First-principles data

MACE-MPA-0 (machine-learned potential) predicts that As incorporated on the Ge sublattice (4-fold site) in Ga₄AgSr₂Ge₃ (No. 21) (substituted fraction x = 1/9) (remark: doubtful) has a substitution energy of -0.2 eV.
AM05 predicts that Si incorporated on the Sb sublattice in BiLi₂SbTe₄ (No. 10) (substituted fraction x = 1/4) has a calculated largest energy gap near the Fermi level of 0.612 eV and a calculated occupied-unoccupied gap of 0.000 eV.
r2SCAN+rVV10 gives the (110) surface of LiYS2 (I41/amd) (9.5 Å film) an E_vac − E_VBM of 5.0 eV.
mBEEF predicts that a neutral vacancy on the Ag sublattice in Ag₂CaGe₂ (No. 139) (calculated in a cell of 25 atoms) has an electronic DOS in a window of about ±0.4 eV centered on the Fermi energy of 0.361 states/eV per atom.
PET-OMAD-S (machine-learned potential) predicts that SnPt₂SrAs (No. 11) has a bulk modulus K of 97 GPa.
DFT (PBEsol) predicts that Ni₂FeMgC (No. 123) has a polycrystalline shear wave velocity of 3.949 km/s and a Debye temperature from elastic wave velocities of 596.3 K.
HSE06 hybrid DFT gives HgRh₃La₂ (No. 166) an electronic DOS in a window of about ±0.4 eV centered on the Fermi energy of 0.479 states/eV per atom.
HSE06 hybrid DFT predicts that Sn incorporated on the Si sublattice in Ag₂SiS₃ (No. 36) (substituted fraction x = 1/6) has a substitution energy of 1.0 eV.
HSE06 hybrid DFT gives Co₃Si₂Ge (No. 164) a calculated E_gap of 0.0 eV.
PET-OMAD-S (machine-learned potential) gives Ta2Nb4CN5 (C2/m) a min. optical phonon freq. at Γ (imag. as negative) of 142.9 cm⁻¹.
HSE06 hybrid DFT predicts that a (112̄0) slab of SnAuBa (No. 187) (12.2-Å-thick slab) has a work function Φ of 3.6 eV.
r2SCAN meta-GGA predicts that Cr incorporated on the Co sublattice in double perovskite CoSr₂TeO₆ (substituted fraction x = 1/4) has an a-axis length of 5.637 Å, a lattice parameter b of 5.596 Å, a c-axis lattice parameter of 9.746 Å, an average of the 6 shortest interatomic distances from the doping site of 2.021 Å and a change in average atomic volume of -0.153 %.
DFT (PBEsol) gives a (110) slab of RhIrGe₄ (No. 141) (8.3-Å-thick slab) an electronic DOS in a window of about ±0.2 eV centered on the Fermi energy of 0.546 states/eV per atom.
vdW-DF-C09 gives Ti₂ScBa₃O₉ (No. 164) an electronic DOS in a window of about ±0.4 eV centered on the Fermi energy of 0.542 states/eV per atom and a highest spin magnetic moment among all atomic sites of 0.001 μB.
r2SCAN meta-GGA predicts that Zn₂MgSrSi₂ (No. 164) has a formation energy from the elements of -0.3 eV per atom.
mBEEF predicts that MnNb₂Ta₂ (No. 139) has an electronic DOS in a window of about ±0.4 eV centered on the Fermi energy of 0.831 states/eV per atom.